Q: What does PBEsol on r²SCAN geometries give for glide on (111) with slip vector 1/2[1-10] in BAs (boron arsenide) (F-43m) (shuffle set, n = 2×10²⁰ cm⁻³) (remark: not checked against measurements)?
A: The unstable stacking fault energy γ$_{usf}$ with relaxation only normal to the slip plane is 2842 mJ/m².

Q: What does HISS give for a Zn–Bi defect pair (ZnSi–BiSi) in diamond cubic silicon (μ$_{tot}$(q = 0) = 1 μB, μ$_{tot}$(q = -1) = 0 μB) (remark: the carrier changes its orbital on the way; such barriers missed their lab check, and real ones can be far lower)?
A: The Marcus electron-capture barrier, q = 0 is 1.02 eV and the ΔE$_b$ for h⁺ capture (Marcus), initial charge state -1 is 0.10 eV.

Q: What does LC-ωPBE-D3(BJ)/SMD//B3LYP-D4 with no outer waters give for the aqueous conversion of [Ga(C6H5O7)(OH)(H2O)2]⁻ (octahedral, singlet, ligand bound by 1 alcohol O and 2 carboxyl O, protonated at carboxyl O) to [Ga(C6H5O7)(OH)(H2O)]⁻ (trigonal bipyramidal, singlet, ligand bound by 1 alcohol O and 2 carboxyl O, protonated at carboxyl O) (balanced by liquid water; ligand, in any protonation state: citrate) (remark: not checked against measurements)?
A: The change in standard Gibbs free energy at 25 °C is -5.2 kJ mol⁻¹.

Q: What does DFT-PBEsol give for a 4-atom Sb cluster on monolayer h-BN (lowest form found, unreacted with the surface) (remark: the same calculation in r2SCAN+rVV10 missed its lab check)?
A: The binding energy per atom relative to isolated adatoms (positive = bound) is 2.61 eV, the energy required to detach a single atom from the cluster onto the bare surface as an isolated adatom is 4.30 eV, the E$_b$ = (E$_{slab}$ + n E$_{atom}$ − E$_{cluster}$/slab)/n is 2.65 eV and the energy to split into supported clusters of 2 and 2 atoms is 3.42 eV.

Task: estimate the DFT-r2SCAN result for polar o-Hf$_{0.5}$Zr$_{0.5}$O$_2$ co-doped with cation-site Y (6.25%) and anion-site F (3.12%) (cell and ions relaxed to zero stress, single Hf$_{15}$Zr$_{15}$Y$_2$O$_{62}$F$_2$ SQS cell) (remark: not checked against measurements).
Answer: one third of the trace of the optical dielectric tensor 4.76

Q: What does DFT-r2SCAN give for MgCu2-type HfMo$_2$ (remark: not checked against measurements)?
A: The total Fermi surface area, summed over both spins is 25.3 Å⁻², the mean Fermi velocity v$_F$ is 6.55 ×10⁵ m/s and the DOS at E$_F$ is 0.473 states/(eV atom).

Task: estimate the r²SCAN+rVV10 result for the reaction O-H* + GeH4 → O-GeH3* + H2 on amorphous Al2O3 with 7.2 OH per nm² (1.11 nm² cell) (remark: one patch of a glass that a learned potential made; other bonds change too; the slab has a lower form).
Answer: transition-state Bader charge of the reacting Ge atom 1.60 e

Q: What does r²SCAN+rVV10 give for In adatom on a freestanding 1T-phase SnS$_2$ monolayer (remark: a shallow level, mostly set by the cell's size; depends on the cell's size; such values missed their lab check)?
A: The (0/+1) CTL above the VBM is 1.53 eV, the (0/+1) CTL below the CBM is 0.42 eV and the position of the +1/0 defect transition level relative to E$_{vac}$ is -5.58 eV.

Q: What does DFT (LDA) give for perovskite SrHfO$_3$:Sc,Ta (1 Sc_Hf + 1 Ta_Hf per 8 f.u.) (lowest arrangement found, stress-free, space group P-1, pseudocubic axes a ≤ b ≤ c, single domain at 0 K and fixed strain) (remark: the same calculation in r2SCAN+rVV10 missed its lab check)?
A: The smallest eigenvalue of the static dielectric tensor is 28.2, the intermediate principal static dielectric constant is 29.8 and the static dielectric constant κ along the highest-permittivity principal axis is 31.8.

Q: What does RPBE give for oxygen vacancy near the a-SiO$_2$/a-InGaZnO$_4$ interface (model 2) (1.8 Å into the amorphous SiO2 from interface 1, total charge 0, reaction: Si-Si + H2O → Si-OH + H-Si) (remark: one path at one site in one model; the bonds that change differ from those named; may include a change elsewhere in the stack; not checked against measurements)?
A: The ΔE$_{IS}$ vs. neutral site + H$_2$O(g) is 0.21 eV and the E$_{FS}$ − E(site⁰) − E(H$_2$O, gas) is -1.20 eV.

Task: estimate the ωB97M-V//ωB97X-D3(BJ) result for the gas-phase dissociation LaCl2(OMe)⁺ → LaCl(OMe) + Cl⁺ (remark: not checked against measurements).
Answer: 0 K dissociation energy 9.00 eV

Task: estimate the RPBE//r²SCAN+rVV10 result for the reaction O-Hf(NMe2)3* + H2O → O-Hf(NMe2)2(OH)* + HNMe2 (co-reactant's ligand exchange; following O-H* + Hf(NMe2)4 → O-Hf(NMe2)3* + HNMe2; the grafted Hf is bonded to one O and one OH of the surface) on OH-terminated amorphous HfO$_2$ (6.7 OH/nm²) (1.19 nm² slab cell) (remark: not checked against measurements; one patch of a glass that a learned potential made).
Answer: adsorption energy prior to reaction, negative for binding -0.21 eV, energy change on going from the separated reactants to the separated products -1.14 eV, reaction energy excluding product desorption (separated reactants to adsorbed products) -0.88 eV and desorption energy of the gas-phase product -0.26 eV